DFT results

| Compound | Space group | Theory | Volume per atom [Å^3/atom] |
|---|---|---|---|
| PtZnAg2 | No. 187 | LDA | 15.0 |